When Mo-site Rh in WC-type MoC (1 of 18 replaced) is calculated with HSE, the substitutional energy is 1.90 eV.